| Compound | Symmetry | Theory | Formation energy [eV/atom] |
|---|---|---|---|
| sulvanite-type Cu3VTe4 | P-43m | r²SCAN+rVV10 | -0.3 |